DFT results

## CaMnSSe (space group Cm)
PET-OMat-S (machine-learned potential) results
compression modulus: 61 GPa

## Fe₂Pt₂SnSb (space group R3m)
PET-OMat-S (machine-learned potential) results
compression modulus: 120 GPa

## WTaS4 (space group P-3m1)
PBE+D3(BJ) results
compression modulus: 62 GPa

## rubidium fluoride (space group F4̄3m)
MACE-MPA-0 (machine-learned potential) results
compression modulus: 18 GPa
experiment: RbF (Fm-3m): bulk modulus = 26.2 GPa

## ScInGa₂O₆ (space group R3)
SevenNet-0+D3(BJ) (machine-learned potential) results
compression modulus: 186 GPa

## AgTl₄ (space group Im3̄m), pressure: 2 GPa
DFT-PBEsol results
compression modulus: 46 GPa

## LaSnPd₂ (space group P4/mmm)
PET-MAD-S 1.6 (machine-learned potential) results
compression modulus: 82 GPa

## NbIr₃ (space group Pm3̄m), pressure: 7.5 GPa
DFT-r2SCAN results
compression modulus: 375 GPa